At the PBE+D3(BJ) level, Al3In3P5As in P1 (remark: doubtful: it includes the strain energy of another functional's geometry) shows a formation energy referenced to the R3 phases of In6P5As and Al6P5As of 8.770 meV/atom.